Computed values

According to LAK on r²SCAN geometries, an O atom (bonded to 1 In, 1 Ga and 1 Zn; 2.78 Å from the defect) at an O vacancy (charge +2; the missing O was bonded to 2 In and 2 Zn; nearest metals In at 2.0 Å, In at 2.2 Å, Zn at 2.6 Å, Zn at 2.9 Å and Zn at 3.1 Å) in amorphous multicomponent oxide with In, Ga and Zn cations in a mole ratio of 3:1:1 (remark: such values missed their lab check; a learned potential made the glass; includes a lasting rearrangement of the glass; the sign means little, as η is near 1) has a ¹⁷O quadrupolar coupling constant C_Q of 4.11 MHz. At the r2SCAN level, an O atom (bonded to 1 In, 1 Ga and 1 Zn; 2.94 Å from the defect) at an O vacancy (charge 0; the missing O was bonded to 2 In and 1 Ga; nearest metals In at 1.3 Å, In at 1.8 Å, Ga at 2.9 Å, Zn at 3.3 Å and Zn at 3.5 Å) in amorphous multicomponent oxide with In, Ga and Zn cations in a mole ratio of 1:3:2 (remark: such values missed their lab check; a learned potential made the glass) shows a ¹⁷O quadrupolar coupling constant C_Q of 4.64 MHz and an asymmetry parameter η of the electric field gradient tensor of 0.62. According to HSE06 on r²SCAN geometries, an O atom (bonded to 1 In and 3 Zn; 3.00 Å from the defect) at an O vacancy holding two H (charge 0; as two H on metals; the missing O was bonded to 2 In and 2 Zn; nearest metals In at 2.0 Å, Zn at 2.1 Å, Zn at 2.2 Å, In at 2.9 Å and Ga at 3.1 Å) in amorphous multicomponent oxide with In, Ga and Zn cations in a mole ratio of 1:1:4 (remark: such values missed their lab check; a learned potential made the glass) has a ¹⁷O quadrupolar coupling constant C_Q of 2.00 MHz. According to r2SCAN, an O atom (bonded to 4 In; 3.24 Å from the defect) at an O vacancy with one H 2.3 Å away (charge -1; as H on metal; the missing O was bonded to 3 In; the metals nearest to the vacant site are In at 1.3 Å, In at 2.0 Å, In at 2.5 Å, In at 3.7 Å and In at 3.8 Å) in amorphous In-Ga oxide (In:Ga = 3:1) (remark: such values missed their lab check; a learned potential made the glass; the structure isn't a minimum in HSE06; it may ionize in a larger cell; metals trap two of the electrons, and in HSE06 such forms are almost never as stable as charge +1) has a ¹⁷O quadrupolar coupling constant C_Q of 1.69 MHz and an asymmetry parameter η of the electric field gradient tensor of 0.35. At the r2SCAN level, an O atom (bonded to 2 In and 1 Ga; 2.55 Å from the defect) at interstitial H (charge -1; as H on metal; nearest metals Ga at 1.6 Å, In at 2.5 Å, Ga at 2.7 Å, Ga at 2.8 Å and In at 3.5 Å) in amorphous oxide of In and Ga in the atomic ratio 1:2 (remark: such values missed their lab check; a learned potential made the glass; usually not the lowest form at this charge; includes a lasting rearrangement of the glass) shows a ¹⁷O quadrupolar coupling constant C_Q of 4.03 MHz and an asymmetry parameter η of the electric field gradient tensor of 0.40. According to LAK on r²SCAN geometries, an O atom (bonded to 1 In and 2 Ga at 1.85 to 2.11 Å) (the lower in coupling of 2 such) in amorphous multicomponent oxide with In, Ga and Zn cations in a mole ratio of 1:4:1 (quenched, defect-free, sample ID 7) (remark: such values missed their lab check; a learned potential made the glass) has a ¹⁷O quadrupolar coupling constant C_Q of 4.72 MHz. At the HSE06 on r²SCAN geometries level, an O atom (neighbours Ga at 1.77 Å (which has 4 O), Ga at 1.82 Å (4 O); 3.6 Å from the defect) at an O vacancy with one H 2.1 Å away (charge -1; as H on metal; the missing O was bonded to 1 Ga and 2 Zn; the metals nearest to the vacant site are Zn at 1.4 Å, Ga at 1.6 Å, Zn at 2.8 Å, Zn at 3.4 Å and Zn at 3.6 Å) in amorphous InGaZnO4 (remark: such values missed their lab check; a learned potential made the glass; metals trap two of the electrons, and in HSE06 such forms are almost never as stable as charge +1; the sign means little, as η is near 1) shows a ¹⁷O quadrupolar coupling constant C_Q of -4.92 MHz and an asymmetry parameter η of the electric field gradient tensor of 0.92. At the r²SCAN with semicore states level, an O atom (bonded to 3 In at 2.01 to 2.16 Å) in amorphous In-Zn oxide (In:Zn = 5:1) (defect-free, quenched sample 5) (remark: such values missed their lab check; a learned potential made the glass) shows a ¹⁷O quadrupolar coupling constant C_Q of -2.95 MHz. At the LAK on r²SCAN geometries level, an O atom (bonded to 1 Ga and 3 Zn; 3.49 Å from the defect) at an O vacancy holding one H (charge -1; as H on metal; the missing O was bonded to 1 Ga and 3 Zn; nearest metals Zn at 1.6 Å, Zn at 2.2 Å, Zn at 2.2 Å, Ga at 2.3 Å and Zn at 3.3 Å) in amorphous Ga-Zn oxide (Ga:Zn = 1:5) (remark: such values missed their lab check; a learned potential made the glass; it may ionize in a larger cell; metals trap two of the electrons, and in HSE06 such forms are almost never as stable as charge +1; the sign means little, as η is near 1) shows a ¹⁷O quadrupolar coupling constant C_Q of -2.07 MHz. According to LAK on r²SCAN geometries, an O atom (bonded to 1 In and 3 Zn; 2.90 Å from the defect) (the lower in coupling of 2 such) at an O vacancy holding two H (charge +2; as one H on metal and a hydroxyl; the missing O was bonded to 1 In and 3 Zn; nearest metals Zn at 1.9 Å, Zn at 2.0 Å, In at 2.2 Å, Zn at 2.2 Å and Zn at 2.8 Å) in amorphous In-Zn oxide (In:Zn = 1:2) (remark: such values missed their lab check; a learned potential made the glass; the sign means little, as η is near 1) has a ¹⁷O quadrupolar coupling constant C_Q of 1.45 MHz. According to HSE06 on r²SCAN geometries, an O atom (bonded to 2 In and 1 Ga; 2.67 Å from the defect) at an O vacancy holding two H (charge +2; as one H on metal and a hydroxyl; the missing O was bonded to 3 In and 1 Ga; nearest metals In at 2.0 Å, In at 2.2 Å, Ga at 2.4 Å, In at 2.8 Å and In at 3.8 Å) in amorphous oxide of In and Ga in the atomic ratio 1:1 (remark: such values missed their lab check; a learned potential made the glass) has a ¹⁷O quadrupolar coupling constant C_Q of 5.18 MHz. According to HSE06 on r²SCAN geometries, an O atom (bonded to 2 In and 1 Zn; 1.52 Å from the defect) at interstitial H (charge +1; as a hydroxyl; nearest metals Zn at 2.5 Å, In at 2.6 Å, In at 2.6 Å, In at 2.7 Å and In at 3.1 Å) in amorphous oxide of In and Zn in the atomic ratio 1:1 (remark: such values missed their lab check; a learned potential made the glass; includes a lasting rearrangement of the glass) has a ¹⁷O quadrupolar coupling constant C_Q of 3.08 MHz. According to LAK on r²SCAN geometries, an O atom (bonded to 2 In and 1 Ga; 3.71 Å from the defect) at interstitial H (charge -1; as a hydroxyl; nearest metals Ga at 2.4 Å, In at 2.5 Å, In at 2.7 Å, In at 2.7 Å and In at 2.8 Å) in amorphous oxide of In and Ga in the atomic ratio 2:1 (remark: such values missed their lab check; a learned potential made the glass; metals trap two of the electrons, and in HSE06 such forms are almost never as stable as charge +1) has a ¹⁷O quadrupolar coupling constant C_Q of -4.12 MHz. According to LAK on r²SCAN geometries, an O atom (bonded to 2 Ga and 2 Zn; to 3 Ga without the defect; 2.52 Å from the defect) at an O vacancy (charge +2; the missing O was bonded to 2 Ga and 1 Zn; nearest metals Zn at 2.2 Å, Ga at 2.4 Å, Ga at 2.9 Å, Zn at 3.3 Å and Ga at 3.3 Å) in amorphous oxide of Ga and Zn in the atomic ratio 5:1 (remark: such values missed their lab check; a learned potential made the glass; includes a lasting rearrangement of the glass) has a ¹⁷O quadrupolar coupling constant C_Q of 4.25 MHz. According to HSE06 on r²SCAN geometries, an O atom (neighbours Ga at 1.88 Å (which has 4 O), Zn at 1.89 Å (3 O), Zn at 1.93 Å (4 O); 2.51 Å from the defect) at an O vacancy holding one H (charge -1; as H on metal; the missing O was bonded to 2 In and 2 Zn; nearest metals In at 1.7 Å, In at 2.0 Å, Zn at 2.3 Å, Zn at 2.9 Å and Ga at 3.6 Å) in amorphous multicomponent oxide with In, Ga and Zn cations in a mole ratio of 5:1:3 (remark: such values missed their lab check; a learned potential made the glass; it may ionize in a larger cell; metals trap two of the electrons, and in HSE06 such forms are almost never as stable as charge +1) has a ¹⁷O quadrupolar coupling constant C_Q of 5.18 MHz and an asymmetry parameter η of the electric field gradient tensor of 0.63. According to LAK on r²SCAN geometries, an O atom (bonded to 1 Ga and 3 Zn at 1.87 to 2.11 Å) in amorphous In-Ga-Zn oxide (In:Ga:Zn = 1:3:6) (defect-free, quenched sample 7) (remark: such values missed their lab check; a learned potential made the glass) has a ¹⁷O quadrupolar coupling constant C_Q of 2.59 MHz.